First-principles data

Task: estimate the WC result for orthorhombic NaTlZn2F6 (Pmm2, #25) (under 5 GPa).
Answer: electron effective mass 0.59 m_e

Task: estimate the DFT-LDA result for Al4Se3S (P3m1).
Answer: electron effective mass 0.48 m_e

Task: estimate the rVV10 result for spinel MgSc2S4.
Answer: electron effective mass 0.52 m_e

Q: What does rev-vdW-DF2 give for cubic Ge3N4 (I-43d, #220) ((110) plane strained biaxially by -2.25%)?
A: The electron effective mass is 0.22 m_e.

Task: estimate the WC result for ScInGaN3 (P3m1) (-2.4% biaxial strain in the (10-10) plane).
Answer: electron effective mass 0.40 m_e

Task: estimate the GGA-PBE result for Sr2HfTiO6 (Pmm2).
Answer: electron effective mass 1.51 m_e

Q: What does GGA-PBEsol give for Rb2FCl (P4/mmm)?
A: The electron effective mass is 0.46 m_e.

Q: What does DFT-LDA give for hexagonal NaLiS2 (P6_3/mmc, #194)?
A: The electron effective mass is 0.36 m_e.

Q: What does GGA-PBE give for tetragonal PbCaHf2O6 (P4/mmm, #123)?
A: The electron effective mass is 0.62 m_e.

Q: What does GGA-PBE give for monoclinic Cd2HfSiN4 (Pc, #7)?
A: The electron effective mass is 0.37 m_e.

Q: What does GGA-PBE give for tetragonal Ba2ZrPbO6 (P4/mmm, #123)?
A: The electron effective mass is 0.19 m_e.

Q: What does GGA-PBEsol give for thortveitite (Sc2Si2O7) (C2/m) (+1% biaxial strain in the (001) plane) (remark: doubtful: the differences between the cells may be largely numerical noise or rounding)?
A: The electron effective mass is 1.98 m_e.

Task: estimate the GGA-PBE result for rhombohedral Mg6ZnS7 (R-3m, #166) ((0001) plane strained biaxially by -0.75%).
Answer: electron effective mass 0.41 m_e

Task: estimate the GLLB-SC result for CsRbSnF6 (P3m1) (+2% biaxial strain in the (10-10) plane, other dimensions held).
Answer: electron effective mass 0.88 m_e

Q: What does GLLB-SC give for monoclinic YScTa2O8 (P2, #3) ((001) plane strained biaxially by +1.6%) (remark: doubtful)?
A: The electron effective mass is 2.35 m_e.

Q: What does PBEsol+D3 give for RbPb2I5 (I4/mcm) (at 6 GPa) (remark: doubtful)?
A: The electron effective mass is 0.31 m_e.

Q: What does GFN1-xTB (tight binding) give for rhombohedral SnSi4C5 (R3m, #160) (applied [1-100]–[0001] shear of +1.5%)?
A: The electron effective mass is 0.67 m_e.

Task: estimate the revTPSS result for orthorhombic In2Al3P2As3 (Imm2, #44) (in the Ga2Al3P2As3 lattice).
Answer: electron effective mass 0.30 m_e

Q: What does GGA-PBE give for orthorhombic ZnGeN2 (Pna21) (-2.4% biaxial strain in the (010) plane)?
A: The electron effective mass is 0.18 m_e.

Q: What does r2SCAN+D3(BJ) give for rhombohedral Mg2GeSiO6 (R3, #146) ((0001) plane strained biaxially by -1.2%)?
A: The electron effective mass is 0.43 m_e.

Q: What does GGA-PBE give for Ba3ZrTi2O9 (Amm2) (+3% biaxial strain in the (100) plane, other dimensions held)?
A: The electron effective mass is 0.98 m_e.

Q: What does GGA-PBE give for trigonal GaVC2 (P3m1, #156)?
A: The electron effective mass is 9.26 m_e.

Q: What does r2SCAN meta-GGA give for tetragonal Cu2HgI4?
A: The electron effective mass is 0.24 m_e.

Q: What does GGA-PBE give for monoclinic Sc4InB2N7 (Cm, #8) ((001) plane strained biaxially by +1%)?
A: The electron effective mass is 0.75 m_e.